Computed values

InAgSeS in I212121, no. 24, +2% biaxial strain in the (010) plane, other dimensions held | DFT-PBE | E_strain: 6.214 meV/atom | mean in-plane stress σ_∥ (positive = tensile): 1.814 GPa
Li2O in Fm-3m, -1.6% biaxial strain in the (111) plane | DFT-PBEsol | E_strain: 2.970 meV/atom | mean in-plane stress σ_∥ (positive = tensile): -3.179 GPa
In8Te3Se3S2 in P3m1, no. 156, +1.2% shear strain between [11-20] and [0001] | PET-MAD-S 1.6+D3(BJ) (machine-learned potential) | E_strain: 0.105 meV/atom | tangential stress: 0.101 GPa
hexagonal-diamond Ge, +3% shear strain between [1-100] and [0001] | DFT-PBE | E_strain: 2.367 meV/atom | tangential stress: 1.070 GPa
B2NP in R3m, no. 160, +1% biaxial strain in the (0001) plane | SevenNet-0 (machine-learned potential) | E_strain: 3.440 meV/atom | mean in-plane stress σ_∥ (positive = tensile): 6.102 GPa
NiTiZr2Si4 in Pm, no. 6, -1.5% biaxial strain in the (100) plane | MACE-MPA-0 (machine-learned potential) | E_strain: 4.282 meV/atom | mean in-plane stress σ_∥ (positive = tensile): -3.318 GPa
Ba2SnTiO6 in P4/mmm, +1% biaxial strain in the (110) plane | CHGNet 0.3.0 (machine-learned potential) | E_strain: 2.284 meV/atom | mean in-plane stress σ_∥ (positive = tensile): 2.548 GPa
cubic WO3, -1% biaxial strain in the (110) plane | DFT-PBE | E_strain: 3.886 meV/atom | mean in-plane stress σ_∥ (positive = tensile): -4.590 GPa
Na2Si2O5 in P4/mmm, no. 123, -1% biaxial strain in the (100) plane | MACE-MPA-0+D3(BJ) (machine-learned potential) | E_strain: 0.769 meV/atom | mean in-plane stress σ_∥ (positive = tensile): -1.379 GPa
BiBaO2Br in I4mm, no. 107, -1% uniaxial strain along [110] | DFT-PBEsol | E_strain: 0.787 meV/atom | uniaxial stress (tension positive): -1.046 GPa
2H-SnS2 in P-3m1, -2% uniaxial strain along [11-20] | SevenNet-l3i5+D3(BJ) (machine-learned potential) | E_strain: 2.943 meV/atom | uniaxial stress (tension positive): -2.134 GPa
AlGa2Sb3 in Imm2, no. 44, -2% uniaxial strain along [100] | DFT-PBEsol | E_strain: 3.100 meV/atom | uniaxial stress (tension positive): -1.699 GPa
Mg2GeSiO6 in R3, +0.5% biaxial strain in the (0001) plane | rigid-ion Morse (force field) | E_strain: 0.727 meV/atom | mean in-plane stress σ_∥ (positive = tensile): 2.403 GPa
Ga4PBi2Sb in I-42m, no. 121, +4.5% uniaxial strain along [001], other dimensions held | PET-MAD-S 1.6 (machine-learned potential) | E_strain: 12.82 meV/atom | uniaxial stress (tension positive): 3.180 GPa
TiSSe, sheet, +2.4% biaxial strain in its plane | BLYP | E_strain: 10.24 meV/atom | mean in-plane 2D stress (positive = tensile): 1.781 N/m
Sn4S5Se3, sheet, -1% uniaxial strain in its plane, at right angles to a shortest lattice vector | PET-OMAD-S (machine-learned potential) | E_strain: 0.757 meV/atom | uniaxial stress (tension positive): -0.615 N/m